harmonic transition-state theory on r²SCAN+rVV10//rev-vdW-DF2 gives the reaction cyclo[CH2CH2CH2CHCH]* → cyclo[CH2CH2CHCHCH]* + H* on Si-terminated C54-TiSi2(111) (remark: the same calculation in rev-vdW-DF2 missed its lab check on barriers) a base-10 logarithm of the forward reaction rate constant in s⁻¹ at 200 °C of 3.5, a base-10 logarithm of the forward reaction rate constant in s⁻¹ at 300 °C of 5.3, a base-10 logarithm of the forward reaction rate constant in s⁻¹ at 400 °C of 6.5, a base-10 logarithm of the per-site reverse rate constant in s⁻¹ at 300 °C and unit coverages of 7.4 and a log10 of the reaction probability per gas-surface collision at 300 °C of -5.5.
harmonic transition-state theory on RPBE//rev-vdW-DF2 gives the H-transfer step from adsorbed CH3O to the Pt(111) surface, CH3O* → HCHO* + H* a base-10 logarithm of the forward reaction rate constant in s⁻¹ at 200 °C of 13.0, a base-10 logarithm of the forward reaction rate constant in s⁻¹ at 300 °C of 13.0, a base-10 logarithm of the forward reaction rate constant in s⁻¹ at 400 °C of 13.0 and a base-10 logarithm of the per-site reverse rate constant in s⁻¹ at 300 °C and unit coverages of 9.7.
harmonic transition-state theory on r²SCAN+rVV10//rev-vdW-DF2 gives the reaction Ru(cyclo[C(CH2CH3)CCHCHCH])(EtCp)* → Ru(EtCp)* + cyclo[C(CH2CH3)CCHCHCH]* on Ru(10-15) (remark: the same calculation in rev-vdW-DF2 missed its lab check on barriers; the barrier may be too low, as DFT didn't follow the whole path) a base-10 logarithm of the forward reaction rate constant in s⁻¹ at 200 °C of 1.2, a base-10 logarithm of the forward reaction rate constant in s⁻¹ at 300 °C of 3.1, a base-10 logarithm of the forward reaction rate constant in s⁻¹ at 400 °C of 4.5 and a base-10 logarithm of the per-site reverse rate constant in s⁻¹ at 300 °C and unit coverages of -1.3.
harmonic transition-state theory on RPBE//rev-vdW-DF2 predicts that the reaction Co(iPr-amd)2* → Co(CH3CH(CH3)NC(CH2)NCH(CH3)CH3)(iPr-amd)* + H* on Si-terminated CoSi2(111) precovered with 5.4 Cl per nm² (1.49 nm² cell, iPr-amd: N,N'-diisopropylacetamidinate) (remark: includes a transfer of charge that depends on the cell, and is probably overstated; may be too fast, as any rise to the separated fragments isn't counted; may be bound too weakly, as this method favours another spin) has a base-10 logarithm of the forward reaction rate constant in s⁻¹ at 200 °C of -8.5, a base-10 logarithm of the forward reaction rate constant in s⁻¹ at 300 °C of -4.9 and a base-10 logarithm of the forward reaction rate constant in s⁻¹ at 400 °C of -2.4.
harmonic transition-state theory on rev-vdW-DF2 predicts that the formation of 2 CH2* from C2H4* on the Si termination of TiSi(210) (cell axes ordered b < c < a) (remark: this method missed its lab check on barriers) has a base-10 logarithm of the forward reaction rate constant in s⁻¹ at 200 °C of 1.9, a base-10 logarithm of the forward reaction rate constant in s⁻¹ at 300 °C of 3.8, a base-10 logarithm of the forward reaction rate constant in s⁻¹ at 400 °C of 5.2, a base-10 logarithm of the per-site reverse rate constant in s⁻¹ at 300 °C and unit coverages of 0.3 and a log10 of the reaction probability per gas-surface collision at 300 °C of -6.2.
harmonic transition-state theory on r²SCAN+rVV10//rev-vdW-DF2 gives the surface reaction N2H4(ads) + F(ads) → NH2NH(ads) + HF(ads) on Ir(111) bearing 11.6 preadsorbed F per nm² (1.03 nm² cell) (remark: the same calculation in rev-vdW-DF2 missed its lab check on clean surfaces' barriers; a lower minimum lies just before the saddle; may be too fast, as any rise to the separated fragments isn't counted) a log10 k_fwd (s⁻¹ per site, unit coverages) at 200 °C of 7.1, a log10 k_fwd (s⁻¹ per site, unit coverages) at 300 °C of 8.2 and a log10 k_fwd (s⁻¹ per site, unit coverages) at 400 °C of 8.9.
harmonic transition-state theory on r²SCAN+rVV10//rev-vdW-DF2 gives the N-transfer step from adsorbed CCN to the Rh(111) surface, CCN* → C2* + N* (remark: the same calculation in rev-vdW-DF2 missed its lab check on barriers; the slab's lower magnetic state isn't used) a base-10 logarithm of the forward reaction rate constant in s⁻¹ at 200 °C of -8.4, a base-10 logarithm of the forward reaction rate constant in s⁻¹ at 300 °C of -4.8, a base-10 logarithm of the forward reaction rate constant in s⁻¹ at 400 °C of -2.3 and a base-10 logarithm of the per-site reverse rate constant in s⁻¹ at 300 °C and unit coverages of -4.6.
harmonic transition-state theory on r²SCAN+rVV10//rev-vdW-DF2 gives the reaction MoO(Cp)* → MoO* + (Cp)* on Mo(110) (remark: the same calculation in rev-vdW-DF2 missed its lab check on barriers) a base-10 logarithm of the forward reaction rate constant in s⁻¹ at 200 °C of 3.1, a base-10 logarithm of the forward reaction rate constant in s⁻¹ at 300 °C of 4.9, a base-10 logarithm of the forward reaction rate constant in s⁻¹ at 400 °C of 6.1 and a base-10 logarithm of the per-site reverse rate constant in s⁻¹ at 300 °C and unit coverages of 7.7.